compound	symmetry	theory	remark	E_f [eV atom⁻¹]	observed
Zr3SSe5	Cm	r2SCAN+rVV10	-	-1.62	-
RuMnP	P-62m	optB88-vdW	not the ground state; doubtful: it includes the strain energy of another functional's geometry	-0.39	-
Al4SnFe7	P-3m1	r2SCAN meta-GGA	-	-0.09	-
Zn2Au2Sc3Ge2	Cm	r2SCAN+SOC	-	-0.70	-
Cr11Si5	Pm-3m	MACE-MPA-0 (machine-learned potential)	-	-0.16	-
Ni2SrP2	I4/mmm	DFT (PBEsol)	-	-0.86	-
ZnCd2Mg3Se6	P-4m2	PET-MAD-S 1.6 (machine-learned potential)	-	-1.13	-
niobium(IV) sulfide (NbS2)	R-3m	rev-vdW-DF2	-	-1.20	NbS2 (phase not stated): formation enthalpy = -356 kJ/mol (298.15 K)
Pd4Ni3La2	Fmmm	r2SCAN meta-GGA	-	-0.50	-
InTlK2Sb2	Cm	PET-MAD-S 1.6 (machine-learned potential)	-	-0.45	-
MgCa2BaSi2O8	P-3m1	SevenNet-0 (machine-learned potential)	-	-3.01	-
CdCu2Sc3	P4/mmm	WC	-	-0.29	-